Li2NiO2 (space group Immm, orthorhombic) was studied in r2SCAN+U, where its elastic shear modulus equals 57 GPa and its E equals 146 GPa.
Within r2SCAN meta-GGA, Co2Ni (space group Pnma, orthorhombic) is found to have an elastic shear modulus of 104 GPa and an E of 271 GPa.
As2Ca2CdCl2Mg (space group P3m1, trigonal) was studied in r2SCAN meta-GGA, where its elastic shear modulus equals 12 GPa and its E equals 30 GPa.
Within DFT (PBEsol), Cu2Ga2Li2MgTi (space group P-4m2, tetragonal) is found to have an elastic shear modulus of 59 GPa and an E of 145 GPa.
K8O48Ru8Sr8Ti5Zr3 (space group R3m, rhombohedral) was studied in r2SCAN meta-GGA, where its elastic shear modulus equals 104 GPa and its E equals 260 GPa.
Within r2SCAN meta-GGA, nickel monophosphide (space group Pbca, orthorhombic) is found to have an elastic shear modulus of 79 GPa and an E of 204 GPa.
MnSe2Zn (space group I-42d, tetragonal) was studied in r2SCAN meta-GGA, where its elastic shear modulus equals 21 GPa and its E equals 56 GPa.
Within r2SCAN+U, BeMn3O4 (space group I-42m, tetragonal) is found to have an elastic shear modulus of 46 GPa and an E of 124 GPa.
Within r2SCAN meta-GGA, Ag2GeS3 (space group Cmc21, orthorhombic) is found to have an elastic shear modulus of 14 GPa and an E of 40 GPa.
BiSc2Te (space group P63/mmc, hexagonal) was studied in r2SCAN meta-GGA, where its elastic shear modulus equals 38 GPa and its E equals 96 GPa.
lithium zinc phosphide (space group P63/mmc, hexagonal) was studied in r2SCAN meta-GGA, where its elastic shear modulus equals 28 GPa and its E equals 71 GPa.
FeMnO3 (space group Ibca, orthorhombic) was studied in r2SCAN+U, where its elastic shear modulus equals 81 GPa and its E equals 212 GPa.